Simulation summary

Within DFT (r2SCAN), strontium thioaluminate [#97] is found to have an effective mass of electrons of 0.59 mₑ.
Within TASK, the neutral V_O defect (site 4 of 4) in O₂I [#14] (24-atom host supercell) is found to have a theoretical maximum gap around the Fermi energy of 2.115 eV and a theoretical highest occupied to lowest unoccupied eigenvalue gap of 2.115 eV.
K3MgZn2As3O12 [C2] was studied in DFT (r2SCAN), where its formation energy from the elements equals -1.86 eV/atom.
Within optB86b-vdW, Ti₃Rh₂NiGaAl₂ [#38] (remark: doubtful: the average over energy may be far from the value at the Fermi level itself, and can even change the other way) is found to have an average DOS within approximately ±0.4 eV of the Fermi level of 0.575 states/eV per atom.
a Zr₂AuZn(110) slab [#123] (4.4 Å slab) was studied in DFT (r2SCAN), where its theoretical bandgap equals 0.00 eV.
Within MACE-MPA-0 (machine-learned potential), Ti₂Ru₃Ni₂Al₃ [#12] is found to have a min. optical phonon freq. at Γ (imag. as negative) of 117.1 cm⁻¹.
The Ga_Zn defect in Ba₂PtCuZn₆ [#166] (1 in every 18 substituted) was studied in DFT (r2SCAN), where its average DOS within approximately ±0.4 eV of the Fermi level equals 0.479 states/eV per atom.
Mo₃Co₂NiSi₃ [#156] was studied in MS-B86bl, where its theoretical bandgap equals 0.00 eV.